Computed values

Calculations on an O atom (bonded to 1 Ga and 2 Zn at 1.87 to 1.96 Å) in a-Ga-Zn-O (cation ratio Ga:Zn = 2:1) (pristine, quenched model 5) with LAK on r2SCAN geometries (remark: such values missed their lab check; a learned potential made the glass; the sign means little, as η is near 1) yield a quadrupole coupling C_Q of ¹⁷O of -3.86 MHz.
With LAK on r2SCAN geometries, we obtain for an O atom (bonded to 2 In and 2 Zn at 1.99 to 2.16 Å) (the lower in coupling of 2 such) in amorphous In-Zn oxide (In:Zn = 1:2) (defect-free, quenched sample 3) (remark: such values missed their lab check; a learned potential made the glass) a quadrupole coupling C_Q of ¹⁷O of 1.24 MHz.
Calculations on an O atom (bonded to 1 Ga and 3 Zn; 3.25 Å from the defect) at interstitial H (charge +1; as a hydroxyl; nearest metals Zn at 2.3 Å, Zn at 2.5 Å, Ga at 2.6 Å, Zn at 2.8 Å and Ga at 2.9 Å) in a-Ga-Zn-O (cation ratio Ga:Zn = 1:2) with LAK on r2SCAN geometries (remark: such values missed their lab check; a learned potential made the glass; includes a lasting rearrangement of the glass) yield a quadrupole coupling C_Q of ¹⁷O of 2.40 MHz.
With HSE06 on r2SCAN geometries, we obtain for an O atom (bonded to 2 Ga and 1 Zn; 2.79 Å from the defect) at an O vacancy holding one H (charge -1; as H on metal; the missing O was bonded to 2 Ga and 1 Zn; nearest metals Ga at 1.5 Å, Ga at 1.7 Å, Zn at 2.1 Å, Zn at 3.2 Å and Zn at 3.4 Å) in amorphous mixed oxide of indium, gallium and zinc in the atomic proportions 1:1:2 (remark: such values missed their lab check; a learned potential made the glass; metals trap two of the electrons, and in HSE06 such forms are almost never as stable as charge +1) a quadrupole coupling C_Q of ¹⁷O of 5.26 MHz.
Calculations on an O atom (bonded to 4 In at 2.10 to 2.49 Å) (the lower in coupling of 2 such) in amorphous In2O3 (pristine, quenched model 6) with r2SCAN with semicore states (remark: such values missed their lab check; a learned potential made the glass) yield a quadrupole coupling C_Q of ¹⁷O of 2.42 MHz.
With HSE06 on r2SCAN geometries, we obtain for an O atom (bonded to 1 In and 2 Ga; 3.69 Å from the defect) at an O vacancy holding one H (charge +1; as H on metal; the missing O was bonded to 2 In and 1 Ga; nearest metals Ga at 1.9 Å, In at 2.3 Å, In at 2.6 Å, In at 3.2 Å and In at 3.4 Å) in a-In-Ga-O (cation ratio In:Ga = 2:1) (remark: such values missed their lab check; a learned potential made the glass) a quadrupole coupling C_Q of ¹⁷O of -3.84 MHz.
Calculations on an O atom (bonded to 4 In at 2.10 to 2.44 Å) in amorphous In-Ga oxide (In:Ga = 3:1) (defect-free, quenched sample 7) with LAK on r2SCAN geometries (remark: such values missed their lab check; a learned potential made the glass) yield a quadrupole coupling C_Q of ¹⁷O of 2.68 MHz.
With LAK on r2SCAN geometries, we obtain for an O atom (bonded to 3 Ga; 3.29 Å from the defect) at an O vacancy holding two H (charge +2; as one H on metal and a hydroxyl; the missing O was bonded to 3 Ga; nearest metals Ga at 1.7 Å, Ga at 2.1 Å, Ga at 2.9 Å, Ga at 3.3 Å and Ga at 3.4 Å) in amorphous Ga2O3 (remark: such values missed their lab check; a learned potential made the glass) a quadrupole coupling C_Q of ¹⁷O of 2.95 MHz.
Calculations on an O atom (bonded to 3 Zn; to 1 Ga and 3 Zn without the defect; 1.99 Å from the defect) at an O vacancy (charge +2; the missing O was bonded to 1 Ga and 2 Zn; nearest metals Zn at 1.8 Å, Zn at 1.8 Å, Ga at 2.9 Å, Zn at 3.1 Å and Zn at 3.5 Å) in a-Ga-Zn-O (cation ratio Ga:Zn = 1:5) with r2SCAN (remark: such values missed their lab check; a learned potential made the glass) yield a quadrupole coupling C_Q of ¹⁷O of 3.74 MHz and a field-gradient asymmetry η of 0.04.
With r2SCAN with semicore states, we obtain for an O atom (bonded to 1 In, 1 Ga and 1 Zn at 1.84 to 2.07 Å) in amorphous mixed oxide of indium, gallium and zinc in the atomic proportions 1:2:1 (pristine, quenched model 6) (remark: such values missed their lab check; a learned potential made the glass) a quadrupole coupling C_Q of ¹⁷O of 4.84 MHz.
With LAK on r2SCAN geometries, we obtain for an O atom (bonded to 1 In, 1 Ga and 1 Zn; to 1 In, 1 Ga and 2 Zn without the defect; 2.85 Å from the defect) at an O vacancy holding one H (charge -1; as H on metal; the missing O was bonded to 1 In and 2 Zn; nearest metals Zn at 1.8 Å, Zn at 2.0 Å, In at 2.1 Å, In at 3.3 Å and Ga at 3.4 Å) in amorphous mixed oxide of indium, gallium and zinc in the atomic proportions 3:1:2 (remark: such values missed their lab check; a learned potential made the glass; it may ionize in a larger cell; metals trap two of the electrons, and in HSE06 such forms are almost never as stable as charge +1) a quadrupole coupling C_Q of ¹⁷O of 3.90 MHz.
Calculations on an O atom (bonded to 2 In and 2 Zn; 3.26 Å from the defect) at an O vacancy (charge 0; the missing O was bonded to 1 In and 3 Zn; nearest metals Zn at 1.5 Å, Zn at 2.0 Å, Zn at 2.4 Å, In at 2.5 Å and Zn at 3.1 Å) in a-In-Zn-O (cation ratio In:Zn = 1:5) with r2SCAN (remark: such values missed their lab check; a learned potential made the glass) yield a quadrupole coupling C_Q of ¹⁷O of -2.31 MHz and a field-gradient asymmetry η of 0.73.
Calculations on an O atom (bonded to 3 Ga and 1 Zn; 3.94 Å from the defect) at interstitial H (charge -1; as a hydroxyl; nearest metals Ga at 2.3 Å, Ga at 2.5 Å, Ga at 2.5 Å, Ga at 2.9 Å and In at 3.3 Å) in amorphous mixed oxide of indium, gallium and zinc in the atomic proportions 1:4:1 with r2SCAN (remark: such values missed their lab check; a learned potential made the glass; metals trap two of the electrons, and in HSE06 such forms are almost never as stable as charge +1; includes a lasting rearrangement of the glass) yield a quadrupole coupling C_Q of ¹⁷O of 3.15 MHz and a field-gradient asymmetry η of 0.86.
With LAK on r2SCAN geometries, we obtain for an O atom (bonded to 1 In and 2 Ga; 3.38 Å from the defect) at interstitial H (charge -1; as H on metal; nearest metals Ga at 1.8 Å, In at 2.1 Å, In at 2.3 Å, In at 3.0 Å and Ga at 3.3 Å) in a-In-Ga-O (cation ratio In:Ga = 1:1) (remark: such values missed their lab check; a learned potential made the glass; usually not the lowest form at this charge) a quadrupole coupling C_Q of ¹⁷O of 2.85 MHz.
With LAK on r2SCAN geometries, we obtain for an O atom (bonded to 1 Ga and 3 Zn at 1.89 to 2.46 Å) in amorphous In-Ga-Zn oxide (In:Ga:Zn = 1:3:6) (defect-free, quenched sample 6) (remark: such values missed their lab check; a learned potential made the glass) a quadrupole coupling C_Q of ¹⁷O of -4.19 MHz.
Calculations on an O atom (bonded to 1 Ga and 3 Zn; 2.92 Å from the defect) at an O vacancy (charge +2; the missing O was bonded to 2 Ga and 1 Zn; nearest metals Zn at 2.1 Å, Ga at 2.4 Å, Zn at 2.9 Å, Ga at 2.9 Å and In at 3.1 Å) in amorphous InGaZnO4 with HSE06 on r2SCAN geometries (remark: such values missed their lab check; a learned potential made the glass) yield a quadrupole coupling C_Q of ¹⁷O of -1.60 MHz.
Calculations on an O atom (bonded to 3 Ga; 2.88 Å from the defect) (the higher in coupling of 2 such) at an O vacancy holding two H (charge 0; as two H on metals; the missing O was bonded to 3 Ga; nearest metals Ga at 1.9 Å, Ga at 1.9 Å, Ga at 2.1 Å, Ga at 3.1 Å and Ga at 3.6 Å) in a-In-Ga-O (cation ratio In:Ga = 1:5) with LAK on r2SCAN geometries (remark: such values missed their lab check; a learned potential made the glass) yield a quadrupole coupling C_Q of ¹⁷O of 5.75 MHz.
With r2SCAN, we obtain for an O atom (bonded to 1 In, 1 Ga and 1 Zn; 2.62 Å from the defect) at an O vacancy with one H 3.6 Å away (charge -1; as H on metal; the missing O was bonded to 1 In, 2 Ga and 1 Zn; the metals nearest to the vacant site are Ga at 1.3 Å, In at 1.7 Å, Zn at 2.7 Å, Ga at 3.1 Å and Zn at 3.3 Å) in amorphous mixed oxide of indium, gallium and zinc in the atomic proportions 2:1:3 (remark: such values missed their lab check; a learned potential made the glass; metals trap two of the electrons, and in HSE06 such forms are almost never as stable as charge +1) a quadrupole coupling C_Q of ¹⁷O of 4.64 MHz and a field-gradient asymmetry η of 0.24.
With LAK on r2SCAN geometries, we obtain for an O atom (bonded to 3 Ga; 3.76 Å from the defect) at interstitial H (charge +1; as a hydroxyl; nearest metals Ga at 2.4 Å, Ga at 2.5 Å, Ga at 2.5 Å, Zn at 3.0 Å and Ga at 3.1 Å) in amorphous Ga-Zn oxide (Ga:Zn = 5:1) (remark: such values missed their lab check; a learned potential made the glass) a quadrupole coupling C_Q of ¹⁷O of 5.83 MHz.
Calculations on an O atom (bonded to 2 In and 2 Ga; to 1 In and 2 Ga without the defect; 3.38 Å from the defect) at an O vacancy (charge 0; the missing O was bonded to 2 In and 1 Zn; nearest metals In at 1.8 Å, Zn at 2.0 Å, In at 2.1 Å, In at 3.5 Å and Ga at 3.5 Å) in amorphous In-Ga-Zn oxide (In:Ga:Zn = 4:2:3) with LAK on r2SCAN geometries (remark: such values missed their lab check; a learned potential made the glass) yield a quadrupole coupling C_Q of ¹⁷O of 2.91 MHz.
With HSE06 on r2SCAN geometries, we obtain for an O atom (bonded to 1 In, 1 Ga and 2 Zn; to 1 Ga and 2 Zn without the defect; 3.33 Å from the defect) at interstitial H (charge -1; as a hydroxyl; nearest metals Zn at 2.4 Å, Ga at 2.6 Å, Zn at 2.6 Å, Ga at 2.7 Å and Zn at 2.8 Å) in amorphous mixed oxide of indium, gallium and zinc in the atomic proportions 1:1:4 (remark: such values missed their lab check; a learned potential made the glass; the structure isn't a minimum in HSE06; it may ionize in a larger cell; metals trap two of the electrons, and in HSE06 such forms are almost never as stable as charge +1; includes a lasting rearrangement of the glass) a quadrupole coupling C_Q of ¹⁷O of -2.96 MHz.
With HSE06 on r2SCAN geometries, we obtain for an O atom (bonded to 1 In and 3 Zn; 3.95 Å from the defect) at interstitial H (charge +1; as a hydroxyl; nearest metals Zn at 2.3 Å, Zn at 2.4 Å, In at 2.6 Å, In at 2.8 Å and In at 2.9 Å) in amorphous In-Zn oxide (In:Zn = 1:3) (remark: such values missed their lab check; a learned potential made the glass) a quadrupole coupling C_Q of ¹⁷O of 2.16 MHz.
With r2SCAN with semicore states, we obtain for an O atom (bonded to 3 In and 1 Zn at 1.95 to 2.25 Å) in a-In-Zn-O (cation ratio In:Zn = 2:1) (pristine, quenched model 7) (remark: such values missed their lab check; a learned potential made the glass) a quadrupole coupling C_Q of ¹⁷O of -1.93 MHz.
Calculations on an O atom (bonded to 3 In and 1 Zn; 3.64 Å from the defect) at interstitial H (charge +1; as a hydroxyl; nearest metals Zn at 2.3 Å, In at 2.4 Å, In at 2.4 Å, In at 2.6 Å and In at 3.7 Å) in a-In-Zn-O (cation ratio In:Zn = 5:1) with LAK on r2SCAN geometries (remark: such values missed their lab check; a learned potential made the glass) yield a quadrupole coupling C_Q of ¹⁷O of 2.49 MHz.